| formula | symmetry | method | remark | energy of mixing from Cu2ZnSiS2Te2 and Cu2ZnSiSe2Te2 in the Fmm2 structure [meV/atom] |
|---|---|---|---|---|
| Cu2SSeSiTe2Zn | No. 8 | SCAN | doubtful: it includes the strain energy of another functional's geometry | -1.270 |